formula & symmetry & system & method & remark & result \\
\hline
Si(111) whose top-layer Si atoms each carry one F & - & etch step (*Si)SiF3 + *Si-F → *Si + *Si + SiF4(g) (SiF4 leaving, with a neighbour's F; once the site has reacted with 2 F2), in-plane supercell area: 1.15 nm2 & HSE06-D3(BJ)//r2SCAN+rVV10 & r2SCAN+rVV10 missed its lab check on desorption; an adsorbed atom starts beneath the surface & reaction energy (to the separated products) -0.17 eV; desorption energy of the gaseous product 0.31 eV \\
Co-doped Σ13 (320)[001] symmetric tilt GB in fcc Cu & - & substitutional solute on the Cu site, 4.34 atoms nm⁻² & PBEsol + Landauer transport & the same calculation in r2SCAN missed its lab check on pure metals' clean boundaries; the solute hardly binds there; the solute's site lies off the boundary plane; the functionals differ widely on the added resistance; what a magnetic solute adds depends strongly on the functional; may not be converged & specific resistance of one spin channel alone (spin up) 0.295 fΩ m²; specific resistance of one spin channel alone (spin down) 2.19 fΩ m² \\
gas-phase reaction Si(CH3)3(NHSi(CH3)3) + Si(NH2)4 → Si(CH3)3(NHSi(NH2)3) + Si(CH3)3(NH2) & - & second reactant: a molecular model of an amino group; surface modeled: silicon nitride & ωB97M-V//ωB97X-D3(BJ) & - & Eckart tunneling factor at the highest transition state (100 °C) 1.1; Eckart tunneling factor at the highest transition state (200 °C) 1.1; Eckart tunneling factor at the highest transition state (300 °C) 1; Eckart tunneling factor at the highest transition state (400 °C) 1 \\
β-Si3N4 & P63/m & Ga on Si's site & HSE06 & not checked against measurements & highest stable charge 0.00 e; lowest stable charge -1 e \\
amorphous HfO$_2$ with 6.7×10¹⁴ OH/cm² & - & (cyclopentadienyl)tris(dimethylamido)hafnium adsorbed on a full inhibitor layer of 2,2,6,6-tetramethyl-3,5-heptanedione (enol) (bound by Hthd + OH* → C11H19O2* + H2O; 1.7 per nm²), less one molecule per cell,, in-plane cell area 1.19 nm², pressure of the gas 10 Pa & transition-state theory on r2SCAN+rVV10 & not checked against measurements; one patch of a glass that a learned potential made; with estimated vibrations & log10 of the equilibrium fractional coverage by the intact molecule, ignoring reactions (250 °C) -5.2 \\
diffusion of the Si self-interstitial along the coincidence interface of B20 CoSi(001) with Ta-terminated WC-type TaN(0001) & - & 8:21 lattice match, 0° rotation, strains of -0.5% and -1.5% in TaN & r2SCAN & this method missed its lab check; an idealized interface; the host has moments that may be an artifact; not relaxed in its magnetic state; the defect's lowest form includes an antisite, and might come apart; the interface was relaxed in a higher electronic state & segregation energy from the same defect in bulk CoSi (negative if bound) -4.39 eV \\
electron-induced loss of a singly charged hydrogen cation from gas-phase ScH$_2$(OH) leaving neutral ScH(OH) and 2 free electrons & - & - & B2GP-PLYP-D3(BJ)//ωB97X-D3(BJ) & not checked against measurements & thermochemical threshold energy at 0 K 16.60 eV \\
cyclic C(CH$_2$CH$_3$)CH$_2$CHCHCHCH adsorbed on the Mo(111) surface & - & - & r2SCAN+rVV10//rev-vdW-DF2 & the same calculation in rev-vdW-DF2 missed its lab check & formation energy (against CH4(g) and H2(g)) 6.16 eV \\
reaction Al(Me-amd)(CH3)2* → Al(CH3)2* + Me-amd* on Al-terminated RuAl(100) & - & Me-amd: N,N'-dimethylacetamidinate & harmonic transition-state theory on RPBE//rev-vdW-DF2 & - & log10 of the forward rate constant in s⁻¹ (200 °C) 10.0; log10 of the forward rate constant in s⁻¹ (300 °C) 10.9; log10 of the forward rate constant in s⁻¹ (400 °C) 11.5; log10 of the backward rate constant in s⁻¹ (300 °C, per site at unit coverages) 4.7; log10 of the reaction probability per collision from the gas (300 °C) -12.5 \\
4H-SiC & P6$_3$mc, no. 186 & $\mathrm{P_{C}}$-$\mathrm{N_{i}}$ pair, minimum-energy configuration at every charge state & HSE06 & not checked against measurements & lowest principal value of the elastic dipole (positive if it expands the crystal) (charge 0) 19.3 eV; middle principal value of the elastic dipole (positive if it expands the crystal) (charge 0) 25.3 eV; highest principal value of the elastic dipole (positive if it expands the crystal) (charge 0) 48.4 eV \\
amorphous In-Ga-Zn oxide (In:Ga:Zn = 3:1:2) & - & In atom (bonded to 5 O; 3.96 Å from the defect) at interstitial H (charge -1; as a hydroxyl; nearest metals In at 2.7 Å, In at 2.8 Å, In at 2.8 Å, Ga at 2.9 Å and Zn at 3.3 Å) & LAK on r2SCAN geometries & such values missed their lab check, which had only other elements; a learned potential made the glass; it may ionize in a larger cell; metals trap two of the electrons, and in HSE06 such forms are almost never as stable as charge +1 & quadrupole coupling C_Q of ¹¹⁵In 263 MHz \\
CoAl & Pm-3m, no. 221 & Cl bound to the Al vacancy, Cl coordination: 8 Co + 1 Al & r2SCAN & not checked against measurements; run without spin, though r2SCAN would give the crystal moments; the small cell strains the interstitial, raising its energy & binding energy of interstitial Cl to the vacancy (positive if they attract, without zero-point energy) 5.49 eV; binding energy of interstitial Cl to the vacancy (positive if they attract, with zero-point energy) 5.52 eV \\